Task: estimate the LDA result for As2B6N3P [P31m].
Answer: calculated density 4.351 g cm⁻³, mean distance to the closest neighbouring atom 1.699 Å, length of lattice vector a 5.070 Å, unit-cell parameter c 4.932 Å, mean P–neighbor distance (4 nearest neighbors) 1.873 Å and mean As–neighbor distance (4 nearest neighbors) 1.954 Å

Task: estimate the r²SCAN result for Mg7Zn [P-6m2].
Answer: K0 42 GPa

Task: estimate the AM05 result for full-Heusler Fe2SnTi (remark: doubtful).
Answer: density of states within about 0.2 eV of the Fermi energy 0.145 states/eV per atom

Q: What does HSE06@PBE give for a 2D sheet of bulk Janus 3R-MoSSe (number of layers: 3) (remark: doubtful)?
A: The electron affinity χ is 3.21 eV.